Computed values

BN in #216, oxygen-vacancy pair (O_N–Va_N), charge +1, spin 1/2, about Cs symmetry, nucleus: B with 3 N at 1.54 to 1.61 Å and 1 B at 1.93 Å, 1.93 Å from the atom with the most spin
functional: r2SCAN on HSE06 geometries
remark: this charge is never the stable one
quadrupole coupling eQVzz/h of ¹¹B: 0.75 MHz
net spin on the atom (in its Voronoi cell): 0.170 electrons

monoclinic HfO2 in #14, titanium-zirconium pair (Ti_Hf–Zr_Hf), charge -1, spin 1/2, about C1 symmetry, nucleus: Zr with 7 O at 2.03 to 2.29 Å, part of the defect, 3.85 Å from the atom with the most spin
functional: PBEsol on HSE06 geometries
remark: hardly checked against measurements for such a metal; the isotropic part lacks core polarization
axial ⁹¹Zr hyperfine coupling b (A∥ = a + 2b): -0.45 MHz

[Rh(H2O)6]³⁺(aq) + C6H4N3⁻(aq) ⇌ [Rh(C6H5N3)(OH)(H2O)4]²⁺(aq) + H2O, ligand, in any protonation state: benzotriazole
functional: PBE0-D3(BJ)/SMD//B3LYP-D4 with 12 explicit outer waters
remark: the same calculation in ωB97M-V/SMD missed its lab check; the method's mean absolute error on like measurements is 3.3 log units
log10 of the binding constant at 25 °C: 13.6

ScAl in Pm-3m, Bi migration by the vacancy mechanism, on Al's site, paired with a vacancy of Al, rich limits set by the pure elements or spontaneous vacancies, ignoring other compounds
functional: PBEsol on r2SCAN geometries
remark: the same calculation in r2SCAN missed its lab check; the whole cell distorts, so it may depend on the cell's size; an upper bound; diffusion in real samples may be far faster
activation energy of diffusion with equilibrium vacancies (Sc-rich): 2.77 eV
activation energy of diffusion with equilibrium vacancies (Al-rich): 3.70 eV

bixbyite In2O3, tellurium incorporated on the oxygen sublattice, net spin 1 μB at charge +1 and 0 μB at charge 0
functional: hybrid DFT (HSE06)
remark: one charge is never the lowest (negative U); such energies were too low in their lab check
vertical photoionization energy (electron release from charge 0): 1.55 eV

reaction Si2Cl6* → 2 SiCl3* on Ni/Si-terminated NiSi(111) precovered with 1.9 acac per nm², 1.54 nm² cell, acac: acetylacetonate
functional: r2SCAN+rVV10//rev-vdW-DF2
remark: the same calculation in rev-vdW-DF2 missed its lab check on clean surfaces' barriers; DFT didn't follow the whole path; further bonds break past the saddle
activation barrier from the adsorbed reactant: 1.34 eV
energy of the transition state relative to the gas-phase reactant: 0.67 eV

gaseous CF2CFCF2, name: pentafluoroallyl radical
functional: G0W0@ωB97X-D3(BJ)//ωB97X-D3(BJ)
remark: not checked against measurements
binding energy of occupied level 1 (counted from the highest, with levels of like energy grouped): 8.2 eV
binding energy of occupied level 2 (counted from the highest, with levels of like energy grouped): 11.0 eV
binding energy of occupied level 3 (counted from the highest, with levels of like energy grouped): 11.7 eV
binding energy of occupied level 4 (counted from the highest, with levels of like energy grouped): 15.4 eV
binding energy of occupied level 5 (counted from the highest, with levels of like energy grouped): 16.2 eV
binding energy of occupied level 6 (counted from the highest, with levels of like energy grouped): 16.5 eV

gas-phase dissociation Pt(OH)(hfac) → Pt(hfac) + OH, hfac: hexafluoroacetylacetonato
functional: B2GP-PLYP-D3(BJ)//ωB97X-D3(BJ)
remark: not checked against measurements
bond dissociation energy at 0 K: 3.45 eV

the second transition state in the aqueous cleavage of the Ge-Si bond of GeH(SiH3)(OH)-SiH3 (a cluster model of SiGe) by OH⁻ with N(CH3)4⁺, 3 further explicit waters, etchant at 1 mol/L, its parts already together, direct path with no adduct; at this point: H transfer
functional: ωB97M-V/SMD//B3LYP-D4
intrinsic atomic orbital charge on the central Ge: 0.98 e
intrinsic atomic orbital charge on the leaving Si: -0.01 e

amorphous La2O3 network, one He atom, at one cell's lowest site, centred 2.68 Å from the nearest atom of the undisturbed glass, closest contact He to O 2.75 Å, at rest
functional: r2SCAN+rVV10
remark: a learned potential made the glass
harmonic wavenumber of the guest with the glass held still (highest mode): 260 cm-1
harmonic wavenumber of the guest with the glass held still (2nd highest mode): 190 cm-1
harmonic wavenumber of the guest with the glass held still (3rd highest mode): 140 cm-1

amorphous In-Ga-O with In:Ga = 1:2, O atom (bonded to 1 In and 2 Ga; 3.49 Å from the defect) at interstitial H (charge -1; as H on metal; nearest metals In at 1.8 Å, In at 2.0 Å, Ga at 2.7 Å, Ga at 2.9 Å and Ga at 3.0 Å)
functional: HSE06 on r2SCAN geometries
remark: such values missed their lab check; a learned potential made the glass; usually not the lowest form at this charge
quadrupole coupling C_Q of ¹⁷O: -4.76 MHz

CuAu-I Ga0.5Al0.5As, iodine incorporated on the arsenic sublattice, an ordered alloy
functional: hybrid DFT (HSE06)
transition level above valence band (+2/0): 1.46 eV
transition level below conduction band (+2/0): 0.39 eV

TiSi2 in Fddd, free-standing 0.62 nm thick (010) film, with a the shortest axis and c the longest, 9 atomic layers, both faces Si-terminated and cut 0.72 Å above the next Ti layer, with 4.9 F atoms/nm² adsorbed in an ordered layer on the top face
functional: PBEsol on rescaled r2SCAN geometries
remark: not checked against measurements
adsorption energy per F atom (against ½ F2, negative if bound, without zero-point energy): -4.23 eV

dehydrated a-SiO2 surface carrying free OH groups (1.4 per nm²) alongside strained, exposed Si atoms, Hf atom (bonded to 10 C and 2 Cl, and to O of the surface) of intact adsorbed HfCp2Cl2, coverage 0.69 per nm²
functional: PBEsol ΔSCF on r2SCAN+rVV10 geometries
remark: not checked against measurements; one small patch, and a learned potential made the glass; the surface is metastable, as it has a lower form; less sure for a transition metal in a compound
core-level Hf 4f7/2 binding-energy shift (relative to Hf bonded to 2 Cl and 10 C in gaseous HfCp2Cl2): 0.80 eV

InN (P63mc) with Se on 2.78% of the N sites (8.9×10²⁰ cm⁻³), periodic array of neutral dopants, at the undoped r2SCAN lattice
functional: DFT (r2SCAN)
remark: not checked against measurements
mean linear lattice strain if the cell were freed: 0.657 %
lattice strain along c if the cell were freed: 0.793 %
lattice strain perpendicular to c if the cell were freed: 0.590 %
linear lattice strain per dopant density: 7.38 Å³

amorphous Ga-Zn-O with Ga:Zn = 1:5, Zn atom (bonded to 4 O; 3.62 Å from the defect) at interstitial H (charge -1; as a hydroxyl; nearest metals Zn at 2.3 Å, Zn at 2.3 Å, Ga at 2.4 Å, Zn at 2.4 Å and Zn at 2.6 Å)
functional: HSE06 on r2SCAN geometries
remark: such values missed their lab check; a learned potential made the glass; it may ionize in a larger cell; metals trap two of the electrons, and in HSE06 such forms are almost never as stable as charge +1
quadrupole coupling C_Q of ⁶⁷Zn: 23.8 MHz

reaction Cu(CH3)* + H* → Cu* + CH4* on Al/Cu-terminated η2-CuAl(001) (axes b < c < a)
functional: harmonic transition-state theory on optB88-vdW//rev-vdW-DF2
remark: the same calculation in rev-vdW-DF2 missed its lab check on barriers; a lower minimum lies just before the saddle
log10 of the forward rate constant in s⁻¹ (200 °C, per site at unit coverages): 0.7
log10 of the forward rate constant in s⁻¹ (300 °C, per site at unit coverages): 3.0
log10 of the forward rate constant in s⁻¹ (400 °C, per site at unit coverages): 4.6

monoclinic ZrO2, chlorine-vacancy pair (Cl_O–Va_O), charge 0, spin 1/2, on the O site with 3 Zr at a mean 2.09 Å and the O site with 3 Zr at a mean 2.09 Å, about C1 symmetry, nucleus: Zr with 6 O at 2.03 to 2.32 Å, 4.01 Å from the atom with the most spin
functional: r2SCAN on HSE06 geometries
net spin on the atom (in its Voronoi cell): -0.043 electrons

O_i near the SiO2/4H-SiC(11-20) interface, 0.8 Å into the amorphous SiO2 from interface 1, bonded to 2 Si at charge 0, bonded to 2 Si at charge -2
functional: DFT (r2SCAN)
remark: one site in one model; shallow levels aren't counted; includes a wider rearrangement of the stack; its rebonding leaves an atom further out short of a bond; the defect moves or rebonds away from this site; its depth differs with its charge
stable charge with the Fermi level at the VBM of 4H-SiC: 0.00 e
stable charge with the Fermi level at the CBM of 4H-SiC: -2 e

AlNi in #221, in shear on (110) along [1-10], other stresses relaxed
functional: DFT (PBEsol)
remark: past the first instability in r2SCAN
true shear stress (at 49% shear strain): 19.6 GPa
true shear stress (at 52.5% shear strain): 20.3 GPa
true shear stress (at 54.2% shear strain): 20.5 GPa
true shear stress (at 56% shear strain): 20.3 GPa
true shear stress (at 59.5% shear strain): 19.4 GPa

alpha-Al2O3 in R-3c, Ga on Al's site next to Ge on Al's site, charge +1, atom: Ga with 6 O at 1.87 to 2.10 Å, part of the defect
functional: HSE06 ΔSCF on r2SCAN geometries
remark: such values missed their lab check, which had only other elements
core-level Ga 2p binding-energy shift (relative to Ga on Al's site at charge 0): 0.60 eV

short-circuited Ru(0001)/Hf0.5Zr0.5O2(111)/Ru(0001) capacitor with a polar Pca2_1 film, 6 cation planes thick, ordered alloy, hcp Ru strained to fit the film, abrupt single-domain model, polarization counted from cubic fluorite, with Zn in place of all the outermost cations and 1 O removed for each outermost cation at its top interface, polarized away from the top interface
functional: r2SCAN+rVV10
remark: not checked against measurements
out-of-plane polarization in the film's middle as a share of the bulk's: 68 %

additional Cl atom in a-Ru70Ta30, in one cell, at the most stable site, with nearby atoms Ru 2.32, Ru 2.35, Ru 2.46, Ta 2.50, Ta 2.59, Ta 2.62 Å away
functional: DFT (r2SCAN)
remark: a learned potential made the glass
Bader charge of Cl: -0.77 e
rough partial volume of Cl: 13.2 Å³
largest displacement of a host atom (one of Ru): 0.92 Å

uncovered (0001) face of ruthenium, O atom (bonded to C and Si) of intact adsorbed (3-aminopropyl)triethoxysilane, coverage 0.63 per nm²
functional: PBEsol ΔSCF on r2SCAN+rVV10 geometries
remark: not checked against measurements; the hole is probably overscreened in this small cell; a charge-transfer final state, so the main line may lie higher
core-level O 1s binding-energy shift (relative to O bonded to C and Si in gaseous APTES, after adding the adsorbate-free surface's work function): 1.04 eV

4H-SiC, vanadium incorporated on the silicon sublattice paired with the hydrogen interstitial, 4H polytype, charge -2, spin 1, on the quasi-cubic site of Si, about Cs symmetry, nucleus: Si with 4 C at 1.84 to 1.96 Å and 1 H at 1.86 Å, 2.97 Å from the atom with the most spin
functional: PBEsol on HSE06 geometries
remark: the isotropic part lacks core polarization
isotropic ²⁹Si hyperfine coupling a: -18.4 MHz
axial ²⁹Si hyperfine coupling b (A∥ = a + 2b): -0.69 MHz

TiRu in #221, chlorine interstitial, most stable site, Cl next to 2 Ru and 4 Ti, Cl taken from HCl with release of H2
functional: RPBE on rescaled r2SCAN geometries
remark: not checked against measurements
solution energy (without zero-point energy): 6.04 eV
solution energy (with zero-point energy from r2SCAN): 6.07 eV

the reaction AlHCl* → AlH* + Cl* on Al-terminated D023-ZrAl3(110)
functional: rev-vdW-DF2
Al-Cl distance in the transition state (breaking bond): 3.10 Å
magnitude of the transition state's imaginary frequency (rigid slab): 72 cm-1
net Bader charge on the adsorbate in the transition state: -0.88 e
zero-point correction to the forward barrier: -0.04 eV

polar Pca2₁ phase of Hf0.5Zr0.5O2 with 6.25 cat.% Ca and compensating vacancies on 3.12% of O sites, (001) film at -2% biaxial strain, one quasi-random Hf15Zr15Ca2O62 cell, lowest unconstrained path found for polarization reversal in 32 formula units
functional: DFT (PBEsol)
remark: not checked against measurements; the path passes a structure below both polar states
switching barrier: 17.4 meV per formula unit

hexagonal 2H-MoSe2 (P63/mmc) with Se sites 1% occupied by P (3.2×10²⁰ dopants/cm³), bulk layered crystal, periodic array of neutral dopants, at the undoped r2SCAN+rVV10 lattice, site symmetry 3m
functional: r2SCAN+rVV10
remark: not checked against measurements
mean nearest-neighbor distance of P: 2.421 Å
displacement of P from the lattice site: 0.13 Å
mean nearest-neighbor distance of the replaced atom in the undoped host: 2.530 Å

Al2Pt in #225, freestanding (110) thin film (t = 2.29 nm), 11 atomic layers, 300 K, current along [001]
functional: DFT (r2SCAN)
remark: not checked against measurements
ballistic conductance per width (Fermi level shifted by -0.2 eV): 21.4 G₀/nm
ballistic conductance per width (Fermi level shifted by -0.1 eV): 21.8 G₀/nm
ballistic conductance per width (Fermi level shifted by +0.1 eV): 19.5 G₀/nm
ballistic conductance per width (Fermi level shifted by +0.2 eV): 18.7 G₀/nm

monoclinic Ga2O3, magnesium-zinc pair (Mg_Ga–Zn_Ga), in its lowest form at each charge
functional: DFT (r2SCAN)
remark: the pair may not be bound; not checked against measurements
lowest principal value of the elastic dipole (positive if it expands the crystal) (charge -2, Fermi level at the valence band top): 6.9 eV
middle principal value of the elastic dipole (positive if it expands the crystal) (charge -2, Fermi level at the valence band top): 7.4 eV
highest principal value of the elastic dipole (positive if it expands the crystal) (charge -2, Fermi level at the valence band top): 8.0 eV

amorphous In-Zn-O with In:Zn = 5:1, O atom (bonded to 1 In and 3 Zn; 3.85 Å from the defect) at interstitial H (charge +1; as a hydroxyl; nearest metals Zn at 2.4 Å, In at 2.6 Å, Zn at 2.7 Å, In at 2.7 Å and In at 2.8 Å)
functional: LAK on r2SCAN geometries
remark: such values missed their lab check; a learned potential made the glass; the sign means little, as η is near 1
quadrupole coupling C_Q of ¹⁷O: -2.72 MHz